{"compound": "Hg2GeTe4", "space_group": "I-4", "system": "+3.38% shear strain between [001] and [100]", "method": "rev-vdW-DF2", "remark": "without LO-TO splitting", "top zone-centre optical mode [cm^-1]": 212}
{"compound": "YScCu2Ga2", "space_group": "P-3m1", "system": "at 6 GPa", "method": "DFT-PBEsol", "calculated band gap E_g [eV]": 0.00}
{"compound": "ordered Mg0.5Cd0.5Te", "space_group": "P4/mmm", "method": "DFT-PBEsol", "electronic density of states near the Fermi level (within about 0.2 eV) [states/eV per atom]": 0.337, "mean magnitude of the group velocity on the Fermi surface [10⁵ m/s]": 4.161}
{"compound": "NbSi2C3", "space_group": "Imm2", "method": "DFT (r2SCAN)", "formation enthalpy [eV/atom]": 0.00}
{"compound": "Al3P2As", "space_group": "I-4m2", "system": "+1% biaxial strain in the (001) plane", "method": "DD-RSH-CAM", "calculated band gap E_g [eV]": 2.19}
{"compound": "thortveitite-type Sc2Ge2O7", "space_group": "C2/m", "system": "+1.5% biaxial strain in the (100) plane", "method": "DFT (r2SCAN)", "remark": "without LO-TO splitting", "top zone-centre optical mode [cm^-1]": 1023}
{"compound": "SbNO", "space_group": "Cc", "system": "+1% biaxial strain in the (001) plane", "method": "BEEF-vdW", "softest optical mode frequency at q = 0 (negative if unstable) [cm^-1]": 126.0}
{"compound": "YInGaAlP4", "space_group": "Pm", "method": "DFT-PBEsol", "remark": "without LO-TO splitting", "top zone-centre optical mode [cm^-1]": 423}
{"compound": "GeTe", "space_group": "Cmcm", "method": "r²SCAN+rVV10", "electronic density of states near the Fermi level (within about 0.2 eV) [states/eV per atom]": 0.188, "mean magnitude of the group velocity on the Fermi surface [10⁵ m/s]": 5.633}
{"compound": "MoNb2Si2", "space_group": "P4/mbm", "method": "DFT-PBEsol", "remark": "without LO-TO splitting", "top zone-centre optical mode [cm^-1]": 470}
{"compound": "Ta2NbSiC4", "space_group": "P3m1", "method": "DFT (LDA)", "calculated band gap E_g [eV]": 0.00}
{"compound": "Ni3S2", "space_group": "R32", "method": "PBEsol+DMFT", "long-time d-shell moment in the paramagnet (maximum over sites) [Bohr magnetons]": 0.088, "largest equal-time local magnetic moment of any d shell [Bohr magnetons]": 1.035, "effective mass enhancement": 1.492}
{"compound": "La2PtGa", "space_group": "Amm2", "method": "OFR2", "electronic density of states near the Fermi level (within about 0.2 eV) [states/eV per atom]": 1.021, "mean magnitude of the group velocity on the Fermi surface [10⁵ m/s]": 2.733}
{"compound": "Hf3Ni2Cu", "space_group": "P4/mmm", "method": "DFT-PBEsol", "electronic density of states near the Fermi level (within about 0.2 eV) [states/eV per atom]": 0.986, "VRH shear modulus G [GPa]": 39.99, "Hill-averaged Young's modulus [GPa]": 110.6, "C11 [GPa]": 201.2, "C12 [GPa]": 135.4, "C13 [GPa]": 136.5}
{"compound": "InSn2Te3", "space_group": "P-3m1", "method": "WC", "electronic density of states near the Fermi level (within about 0.2 eV) [states/eV per atom]": 0.403}
{"compound": "ScWN3", "space_group": "P21/m", "method": "PET-OMAD-S (machine-learned potential)", "V/N [A^3/atom]": 13.8}
{"compound": "La2AgAuIn2Ga4", "space_group": "C2", "method": "rev-vdW-DF2", "calculated band gap E_g [eV]": 0.00}
{"compound": "In2GaAlAs4", "space_group": "P-4m2", "method": "BEEF-vdW", "V/N [A^3/atom]": 27.0}
{"compound": "Ca4La4IrRu", "space_group": "I4/mmm", "method": "DFT (r2SCAN)", "softest optical mode frequency at q = 0 (negative if unstable) [cm^-1]": -46.44}
{"compound": "V3Cu2", "space_group": "I4/mmm", "system": "at 9 GPa", "method": "DFT (r2SCAN)", "lattice parameter a [angstrom]": 2.968, "cell length c [angstrom]": 13.64, "mass per unit volume [g/cc]": 7.741, "average nearest-neighbor distance ⟨d_NN⟩ [angstrom]": 2.481, "minimum first-shell distance around V [angstrom]": 2.507, "longest V–neighbour distance in the first coordination sphere [angstrom]": 2.968}
{"compound": "V2Rh3Ir3", "space_group": "P-6m2", "method": "PET-MAD-S 1.6 (machine-learned potential)", "bulk modulus K [GPa]": 263}
{"compound": "MgAuZn2Se4", "space_group": "I-42m", "system": "+1.2% biaxial strain in the (001) plane", "method": "hybrid DFT (HSE06)", "remark": "without LO-TO splitting", "top zone-centre optical mode [cm^-1]": 270}
{"compound": "B3N2As", "space_group": "P3m1", "system": "at 4 GPa", "method": "TASK", "electronic density of states near the Fermi level (within about 0.2 eV) [states/eV per atom]": 0.067}
{"compound": "ordered Al0.5Ga1.5O3", "space_group": "Cm", "method": "PET-OMAD-S (machine-learned potential)", "polycrystalline shear wave velocity [km/s]": 3.926, "Debye characteristic temperature from elastic data [K]": 598.8}
{"compound": "NaAlS2", "space_group": "P-3m1", "method": "RPA@r²SCAN", "formation enthalpy [eV/atom]": -1.54}
{"compound": "Ba2TiOS3", "space_group": "Immm", "method": "DFT-PBEsol", "bulk modulus K [GPa]": 75}
{"compound": "CaO", "system": "-3% uniaxial strain along [110]", "method": "DFT (LDA)", "energy relative to the unstrained structure [meV/atom]": 8.210, "applied uniaxial stress (σ > 0 for tension) [GPa]": -6.650}
{"compound": "PbSiCSn", "space_group": "P3m1", "method": "DFT (r2SCAN)", "mass per unit volume [g/cc]": 6.792, "average nearest-neighbor distance ⟨d_NN⟩ [angstrom]": 2.227, "lattice parameter a [angstrom]": 3.456, "cell length c [angstrom]": 8.651, "⟨d⟩ from the Pb site to its 4 NNs [angstrom]": 3.370}
{"compound": "MgIr2Sn2", "space_group": "P-3m1", "method": "DFT-PBEsol", "electronic density of states near the Fermi level (within about 0.2 eV) [states/eV per atom]": 0.403}
{"compound": "Na2Ga2S3Se", "space_group": "R3m", "method": "rVV10", "formation enthalpy [eV/atom]": -0.32}
{"compound": "CsLiCdS2", "space_group": "P3m1", "method": "DFT (LDA)", "calculated minimum direct band gap [eV]": 1.570}
{"compound": "Zr6GaGe", "space_group": "P-6m2", "method": "vdW-DF-cx", "remark": "doubtful", "electronic density of states near the Fermi level (within about 0.2 eV) [states/eV per atom]": 0.620}